Computed values

| compound | case | method | remark | result |
|---|---|---|---|---|
| SiH2 adsorbed on amorphous HfO2 with 6.7 OH per nm² | coverage 0.84 per nm², intact | HSE06-D3//r²SCAN+rVV10 | not checked against measurements; one small patch, and a learned potential made the glass; at best metastable, as a reacted form is lower in r2SCAN+rVV10; a bond of the surface opens | adsorption energy (negative if bound) -1.05 eV |
| amorphous indium gallium zinc oxide with an atomic ratio of In:Ga:Zn = 3:1:2 | O atom (neighbours In at 2.07 Å (which has 5 O), In at 2.08 Å (4 O), In at 2.19 Å (6 O); 2.3 Å from the defect) at an O vacancy holding one H (charge +1; as H on metal; the missing O was bonded to 2 In and 1 Ga; nearest metals Ga at 1.8 Å, In at 2.2 Å, In at 2.4 Å, Ga at 3.4 Å and Zn at 3.5 Å) | r²SCAN ΔSCF | not checked against measurements; a learned potential made the glass; without the cell's charged background, about 0.2 eV higher per unit of positive charge | core-level O 1s binding-energy shift (relative to its element's mean in the defect-free film) -0.22 eV |
| cyclo[C(CHCH3)CHCHCHCHCH](ads) + O(ads) → cyclo[C(CHCH2)CHCHCHCHCH](ads) + OH(ads) on Mo(110) | - | rev-vdW-DF2 | this method missed its lab check | activation barrier from the separately adsorbed reactants 1.13 eV |
| reaction MoO2FCl(g) + e⁻ → MoOFCl⁺(g) + O⁻(g) + e⁻ | - | r²SCAN-D4//ωB97X-D3(BJ) | not checked against measurements | thermochemical threshold energy at 0 K 14.18 eV |